Computed values

| compound | space group | system | functional | γ_surf [J m-2] |
|---|---|---|---|---|
| monoclinic F4In2Mg(110) | C2/c, no. 15 | outermost layer In, subsurface F | r²SCAN | 0.13 |
| tetragonal MnO4Sb2(210) | P42/mbc, no. 135 | outermost layer a half layer of Mn, subsurface SbO2 | r2SCAN+U | 0.51 |
| triclinic Mo2RuS4(100) | P-1, no. 2 | outermost layer S, subsurface MoS | r²SCAN | 0.38 |
| Hf2Co3Si4 | Pbcn | (100) surface, ending in half a plane of Co over Si | r²SCAN | 2.44 |
| cubic tin disulfide(111) | Fd-3m, no. 227 | outermost layer a half layer of Sn, subsurface 4 S | r²SCAN | 0.39 |
| cubic TeV3(110) | Pm-3n, no. 223 | outermost layer a half layer of Te, subsurface V | r²SCAN | 1.73 |
| CrB-type strontium monogermanide(001) | - | outermost layer SrGe, subsurface SrGe | r²SCAN | 0.56 |
| tetragonal FPSrZn(101) | P4/nmm, no. 129 | outermost layer Sr, subsurface ZnF | r²SCAN | 0.77 |
| tetragonal neptunium tetraboride(100) | P4/mbm, no. 127 | outermost layer NpB, subsurface B | r²SCAN | 2.59 |
| tetragonal AlIn2P3(100) | I-4m2, no. 119 | outermost layer AlIn2P3, subsurface AlIn2P3 | r²SCAN | 0.81 |
| triclinic AuF6Sn(212) | P-1, no. 2 | outermost layer F, subsurface 2 F | r2SCAN+rVV10 | 0.57 |
| orthorhombic EuLiSb(101) | Pnma, no. 62 | outermost layer Sb, subsurface 2 Eu | r2SCAN+rVV10 | 0.85 |